Formula  System  Functional  Remark  Electric quadrupole interaction constant C_Q(⁶⁷Zn) [MHz]  η (EFG)
InGaZnO4 in the amorphous state  Zn atom (neighbours O at 1.88, 1.88 and 1.89 Å; nearest metal Zn at 3.07 Å; 2.21 Å from the defect) at an O vacancy (charge +2; the missing O was bonded to 2 In and 2 Zn; nearest metals Zn at 2.2 Å, In at 2.3 Å, In at 2.4 Å, Zn at 2.5 Å and Zn at 3.4 Å)  r2SCAN meta-GGA  such values missed their lab check; a learned potential made the glass  58.4  0.18